Computed values

When fluorinated anatase TiO$_{2}$(001) (F_term = 4.7 nm⁻²) after exchanging 4.7 O nm⁻² for 2 F each (1.28 nm² surface cell) is calculated with r2SCAN+rVV10 (remark: a rebuilt layer, which a real surface needn't reach), the highest occupied state of the slab's upper half relative to the vacuum level is -9.42 eV and the lowest empty level of the top half of the slab, measured from vacuum is -6.64 eV.